Simulation summary

When an O atom (bonded to 1 In, 1 Ga and 1 Zn; 3.40 Å from the defect) at an O vacancy holding one H (charge +1; as H on metal; the missing O was bonded to 1 In, 2 Ga and 1 Zn; nearest metals Zn at 2.0 Å, Ga at 2.2 Å, In at 2.3 Å, Zn at 3.3 Å and Ga at 3.4 Å) in amorphous InGaZnO4 is calculated with r2SCAN (remark: not checked against measurements; a learned potential made the glass; includes a lasting rearrangement of the glass; without the cell's charged background, about 0.2 eV higher per unit of positive charge; with the core hole its sign may differ), the ΔEB(O 1s, initial state) with respect to the pristine-film O average is -0.13 eV and the initial-state O 1s core-level binding energy shift relative to the same atom in the defect-free structure is 0.07 eV.